With r2SCAN meta-GGA, we obtain for MgNiCu4Zn2 in No. 123 a plasma energy ħω_p of 7.16 eV, a √⟨v_F²⟩ of 8.08 ×10⁵ m/s, a resistivity–mean free path product (ρλ) of 7.98 ×10⁻¹⁶ Ω m², a lowest plasma frequency ωp of 6.70 eV, a plasma frequency along the direction where it is highest of 7.38 eV and a resistivity–mean free path product along the best axis of 7.67 ×10⁻¹⁶ Ω m².
Calculations on La5YMg6 in Cmmm with r2SCAN meta-GGA yield a heat of formation of -0.12 eV per atom.
Calculations on Cs3PdH7 in No. 127 with HSE06 hybrid DFT yield a theoretical VBM–CBM gap of 2.99 eV.
Calculations on Mg2WPt9 in No. 123 with r2SCAN meta-GGA yield a W 5d partial density of states at the Fermi level per eV per W atom of 0.61 and a Pt 5d partial density of states at the Fermi level per eV per Pt atom of 0.65.
With r2SCAN meta-GGA, we obtain for CsGdO2 in No. 166 an average volume of cesium atoms by Bader partitioning of 29.2 Å^3, an average volume of gadolinium atoms by Bader partitioning of 15.3 Å^3 and an average volume of oxygen atoms by Bader partitioning of 16.0 Å^3.
With r2SCAN meta-GGA, we obtain for SrLaAg2Ge2 in No. 164 a Sr 4d partial density of states at the Fermi level per eV per Sr atom of 0.32, a La 5d partial density of states at the Fermi level per eV per La atom of 0.48, a La 4f partial density of states at the Fermi level per eV per La atom of 0.11, an Ag 4d partial density of states at the Fermi level per eV per Ag atom of 0.10, a Ge 4s partial density of states at the Fermi level per eV per Ge atom of 0.011 and a Ge 4p partial density of states at the Fermi level per eV per Ge atom of 0.88.
With r²SCAN+rVV10, we obtain for ordered Hg0.2Cd0.8Se in No. 156 an average volume of mercury atoms by Bader partitioning of 27.0 Å^3, an average volume of cadmium atoms by Bader partitioning of 22.2 Å^3 and an average volume of selenium atoms by Bader partitioning of 33.9 Å^3.
Calculations on Ba2WS5 in No. 107 with r²SCAN+rVV10 yield an energy offset between the first and second valence bands of 0.44 eV.